| crystal | system | functional | remark | result |
|---|---|---|---|---|
| gas-phase oxidative-addition TS for IrCl(CO)3 + CH3OH → IrH(CH3O)Cl(CO)3 | on the singlet potential energy surface | ωB97X-D3(BJ) | - | O-H distance (breaking bond) 1.38 Å; O-H Mayer bond order (breaking bond) 0.35; Ir-O distance (forming bond) 2.10 Å; Ir-O Mayer bond order (forming bond) 0.48; Ir-H distance (forming bond) 1.66 Å; Ir-H Mayer bond order (forming bond) 0.56 |
| encounter complex of the gas-phase oxidative addition Ir(Me-amd)(CO) + H2O -> IrH(Me-amd)(OH)(CO) | singlet; Me-amd: N,N'-dimethylacetamidinate | ωB97X-D3(BJ) | - | O-H distance (bond that the reaction breaks) 0.97 Å; O-H Mayer bond order (bond that the reaction breaks) 0.96; Ir-O distance (bond that the reaction forms) 2.17 Å; Ir-O Mayer bond order (bond that the reaction forms) 0.34; Ir-H distance (bond that the reaction forms) 2.62 Å; Ir-H Mayer bond order (bond that the reaction forms) 0.00 |
| transition state of the gas-phase oxidative addition IrCp + CH3OH → IrH(CH3O)Cp | on the singlet potential energy surface | ωB97X-D3(BJ) | - | O-H distance (breaking bond) 1.18 Å; O-H Mayer bond order (breaking bond) 0.48; Ir-O distance (forming bond) 2.06 Å; Ir-O Mayer bond order (forming bond) 0.46; Ir-H distance (forming bond) 1.74 Å; Ir-H Mayer bond order (forming bond) 0.53 |
| gas-phase oxidative addition TaHCp2 + H2O → TaH2Cp2(OH) | - | ωB97X-D3(BJ) | the path may end in a higher isomer of the product | O-H distance (broken bond, in the product) 3.51 Å; O-H Mayer bond order (broken bond, in the product) 0.00; Ta-O distance (new bond in the product) 2.04 Å; Ta-O Mayer bond order (new bond in the product) 1.01; Ta-H distance (new bond in the product) 1.73 Å; Ta-H Mayer bond order (new bond in the product) 0.85 |
| transition state of the gas-phase oxidative addition Ir(EtCp)(CO) + H2O → IrH(EtCp)(OH)(CO) | on the singlet potential energy surface | ωB97X-D3(BJ) | - | O-H distance (breaking bond) 1.31 Å; O-H Mayer bond order (breaking bond) 0.38; Ir-O distance (forming bond) 2.14 Å; Ir-O Mayer bond order (forming bond) 0.48; Ir-H distance (forming bond) 1.67 Å; Ir-H Mayer bond order (forming bond) 0.57 |